Calculations on an In atom (neighbours O at 2.01, 2.02, 2.16 and 2.63 Å; nearest metal Ga at 2.81 Å; 2.08 Å from the defect) at an O vacancy (charge +1; the missing O was bonded to 2 In and 1 Ga; nearest metals Ga at 1.8 Å, In at 2.1 Å, Zn at 3.3 Å, In at 3.5 Å and In at 3.7 Å) in amorphous InGaZnO4 of low density (4.75 g/cm³) with LAK on r²SCAN geometries (remark: not checked against measurements; a learned potential made the glass; the isotropic part lacks core polarization; this form is never the stable one in HSE06) yield an a$_{iso}$(¹¹⁵In) of 1250 MHz, a smallest-magnitude eigenvalue of the In-115 hyperfine matrix of 1178 MHz, a ¹¹⁵In hyperfine coupling tensor principal component (intermediate in magnitude) of 1182 MHz and a ¹¹⁵In hyperfine coupling tensor principal component (largest in magnitude) of 1391 MHz.
With HSE06 on r²SCAN geometries, we obtain for an In atom (neighbours O at 2.05, 2.14, 2.17, 2.23 and 2.42 Å; H at 2.12 Å; nearest metal Zn at 3.03 Å; 2.12 Å from the defect) at an O vacancy holding two H (charge +1; as two H on metals; the missing O was bonded to 2 In and 1 Zn; nearest metals Zn at 1.8 Å, In at 2.1 Å, In at 2.2 Å, In at 3.2 Å and In at 3.4 Å) in amorphous In-Zn oxide (In:Zn = 1:1) (remark: a learned potential made the glass; the structure isn't a minimum in HSE06; this method's Ga and In couplings were 30 to 70% too small in two measured radicals; the isotropic part lacks core polarization; this form is never the stable one in HSE06) an a$_{iso}$(¹¹⁵In) of -59.2 MHz, a smallest-magnitude eigenvalue of the In-115 hyperfine matrix of -55.4 MHz, a ¹¹⁵In hyperfine coupling tensor principal component (intermediate in magnitude) of -60.1 MHz and a ¹¹⁵In hyperfine coupling tensor principal component (largest in magnitude) of -62.2 MHz.
With HSE06 on r²SCAN geometries, we obtain for an In atom (neighbours O at 2.09, 2.12, 2.14, 2.21 and 2.42 Å; nearest metal In at 3.07 Å; 4.55 Å from the defect) at an O vacancy (charge +1; the missing O was bonded to 4 In; nearest metals In at 2.2 Å, In at 2.3 Å, In at 2.4 Å, In at 2.5 Å and In at 3.2 Å) in amorphous In-Ga-Zn oxide (In:Ga:Zn = 4:2:3) (remark: not checked against measurements; a learned potential made the glass; it may ionize in a larger cell; this method's Ga and In couplings were 30 to 70% too small in two measured radicals; the isotropic part lacks core polarization; this form is never the stable one in HSE06) an a$_{iso}$(¹¹⁵In) of 344 MHz, a smallest-magnitude eigenvalue of the In-115 hyperfine matrix of 341 MHz, a ¹¹⁵In hyperfine coupling tensor principal component (intermediate in magnitude) of 341 MHz and a ¹¹⁵In hyperfine coupling tensor principal component (largest in magnitude) of 350 MHz.